rev-vdW-DF2 gives atomic C adsorbed on Si-terminated Mo3Si(110) precovered with 3.0 CO per nm² (1.35 nm² cell) (remark: this method missed its lab check on clean surfaces) a formation energy relative to CH₄(g) and H₂(g) of 2.39 eV and an adsorption energy penalty vs. the clean surface (positive = weaker binding) of -0.02 eV.